Computed values

Formula & Space group & System & Functional & Remark & Result \\
\hline
Cd$_2$SnSe$_2$Te & P3m1 & - & PBEsol & - & density of states within about 0.2 eV of the Fermi level 0.146 states/eV per atom \\
ZrHfCs$_4$I$_8$Br$_4$ & C2/m & - & PBEsol & - & energy of formation -1.59 eV per atom \\
GaAlTeSe & - & two-dimensional structure & r2SCAN & doubtful & electron affinity 3.39 eV \\
ZnCd$_2$S$_2$Se & P3m1 & neutral selenium vacancy (site 2 of 2), 36 atoms per supercell & PBEsol & - & mean outward shift of the defect site's first shell of neighbours -0.384 Å; largest shift of a host atom 0.604 Å \\
YGdN$_2$ & P4/mmm & - & LDA & - & computed band gap 0.00 eV \\
lanthanum tantalate & P2/c & (010) face, t$_{film}$ = 11.3 Å & PBEsol & - & ionization potential 6.83 eV \\
ordered Mg$_{0.5}$Zn$_{0.5}$F$_2$ & Cmmm & (100) face, t$_{film}$ = 12.9 Å & PBE+U & doubtful: it includes the strain energy of another functional's geometry & surface energy 0.45 J/m² \\
HfTiV2O8 & Pm & - & r2SCAN & - & net moment 0.17 μB per atom \\
TiMo & Cmmm & (010) surface, 11.6 Å film & r2SCAN & - & mean distance to the nearest neighbour 2.667 Å; distance between the film's outermost nuclei 9.350 Å; shortest distance between two atoms 2.664 Å \\
ordered PtS$_{0.75}$Se$_{1.25}$ & P3m1 & - & rev-vdW-DF2 & - & lattice constant a 3.706 Å; lattice constant c 19.86 Å \\
ordered AlP$_{0.5}$As$_{0.5}$ & P3m1 & germanium substitutional on aluminum (site 3 of 6), substituted fraction x = 1/24 & SCAN & doubtful: the moment doesn't fit the electron count, so bands are partly filled on this k-mesh & net spin moment of the cell 0.556 μB; largest spin moment on one atom 0.072 μB \\
Pd$_2$LiSb & Fm$\bar{3}$m & neutral lithium vacancy, 32-atom host supercell, chemical potentials taken from the elemental phases & LDA & doubtful: it includes the strain energy of another functional's geometry & defect formation energy 2.04 eV \\